Simulation summary

YCo (Cmcm), using the YGe cell parameters
functional: DFT (PBEsol)
remark: without LO-TO splitting
highest zone-center phonon frequency: 311 cm⁻¹